Computed values

the bcc Mo(001) / 6.7 Cl atoms per nm² / bcc Mo(001) junction, listed from the bottom up, close-packed rows parallel
functional: DFT-PBEsol
remark: the same calculation in r2SCAN missed its lab check; an idealized interface; the parted faces rebuild
work of separation at the weakest cut: 2.30 J/m^2